First-principles data

According to HSE06 on r²SCAN geometries, an O atom (neighbours Ga at 1.83 Å (which has 3 O), In at 2.15 Å (5 O), In at 2.17 Å (5 O); 2.78 Å from the defect) at an O vacancy (charge +1; the missing O was bonded to 2 Ga and 2 Zn; nearest metals Ga at 1.7 Å, Zn at 2.1 Å, Zn at 2.3 Å, Ga at 2.6 Å and Zn at 3.5 Å) in amorphous InGaZnO4 of low density (5.24 g/cm³) (remark: a learned potential made the glass; the structure isn't a minimum in HSE06; this form is never the stable one in HSE06) has an integrated s spin density within the atom's PAW sphere of 0.008 electrons and an atomic p spin population (PAW sphere) of 0.052 electrons.